Simulation summary

| Formula | Case | Theory | Remark | Result |
|---|---|---|---|---|
| pristine Ru(0001) | reaction Ru(dmbd)(CO)3 → C9H9O3Ru* + H* (by C-H scission; Ru(dmbd)(CO)3 = tricarbonyl(2,3-dimethylbutadiene)ruthenium) at a full inhibitor layer of butylphosphonic acid (bound by BuPO3H2 → PC4H10O3* + ½ H2; 5.7 per nm²), 1.57 nm² supercell | rev-vdW-DF2//r2SCAN+rVV10 | not checked against measurements; a structure isn't fully relaxed; a surface atom is drawn up, over an unknown barrier; from a constrained structure, not a true saddle; the reference layer relaxed to a lower form | apparent barrier (transition state vs. separated reactants) 7.72 eV; activation barrier from the adsorbed state 8.17 eV; transition-state destabilization by the inhibitor (positive if raised), inhibited minus uninhibited surface at their respective best sites 10.90 eV |
| amorphous SiO₂ with 4.1×10¹⁴ OH/cm² | reaction Ru(chd)(CO)3 → Ru(chd)(CO)2* + CO (Ru(chd)(CO)3 = tricarbonyl(1,3-cyclohexadiene)ruthenium) at a full inhibitor layer of butylphosphonic acid (bound by BuPO3H2 + OH* → PC4H10O3* + H2O; 3.4 per nm²), less one molecule per cell,, 1.45 nm² supercell | rev-vdW-DF2//r2SCAN+rVV10 | not checked against measurements; from a constrained structure, not a true saddle; one patch of a glass that a learned potential made; the slab has a lower form | apparent barrier (transition state vs. separated reactants) 1.57 eV; activation barrier from the adsorbed state 2.29 eV; transition-state destabilization by the inhibitor (positive if raised), inhibited minus uninhibited surface at their respective best sites 0.58 eV |
| amorphous HfO₂ with 6.7×10¹⁴ OH/cm² | reaction [C2H5S]* + HfCl4 → Cl* + [C2H5S]HfCl3 at a full inhibitor layer of ethanethiol (bound by EtSH + OH* → C2H5S* + H2O; 3.3 per nm²), less one molecule per cell,, 1.19 nm² supercell | r2SCAN+rVV10 | not checked against measurements; from a constrained structure, not a true saddle; one patch of a glass that a learned potential made; the true top may be higher | apparent barrier (transition state vs. separated reactants) -0.98 eV; activation barrier from the adsorbed state 1.10 eV |
| a-Si₃N₄ slab terminated by NH₂ (4.3 nm⁻²) and NH (4.3 nm⁻²) | reaction N-H* + HfCl4 → N-HfCl3* + HCl at a full inhibitor layer of benzoic acid (bound by PhCOOH + NH2* → C7H5O2* + NH3; 4.3 per nm²), less one molecule per cell,, 1.16 nm² supercell | rev-vdW-DF2//r2SCAN+rVV10 | not checked against measurements; its edge-sharing tetrahedra may be unusually reactive; one patch of a glass that a learned potential made; the slab has a lower form | apparent barrier (transition state vs. separated reactants) 1.25 eV; activation barrier from the adsorbed state 1.77 eV; transition-state destabilization by the inhibitor (positive if raised), inhibited minus uninhibited surface at their respective best sites 2.32 eV; ΔE_r for forming the adsorbed products from the non-interacting reactants 1.11 eV; energy of the separated products relative to the separated reactants 0.66 eV |
| pristine W(110) | reaction Mo(NMe2)4 → C8H23MoN4* + H* (by C-H scission; Mo(NMe2)4 = tetrakis(dimethylamido)molybdenum) at a full inhibitor layer of (dimethylamino)trimethylsilane (bound by SiMe3(NMe2) → SiC5H14N* + ½ H2; 2.0 per nm²), 1.48 nm² supercell | optB88-vdW//r2SCAN+rVV10 | not checked against measurements; an unconfirmed saddle | apparent barrier (transition state vs. separated reactants) 0.81 eV; activation barrier from the adsorbed state 1.61 eV; transition-state destabilization by the inhibitor (positive if raised), inhibited minus uninhibited surface at their respective best sites 4.45 eV |